Crystal	Symmetry	System	Method	Remark	Volume [Å³ per atom]
niobium tungsten zirconium sulfide NbWZr2S8	P3m1	-	GFN1-xTB (tight binding)	doubtful: it relaxed to a cell whose proportions differ from the given one's by over 8%	19.1
C2 Si1 Ta1	P3m1	-1.6% (0001) biaxial strain	PET-MAD-S 1.6 (machine-learned potential)	-	12.0